{"formula": "Ga5Sb2P2As", "sg": "Pm", "xc": "DFT-PBEsol", "energy of mixing from Ga5P4As and Ga5Sb4As in the R3m structure [meV/atom]": 44.63}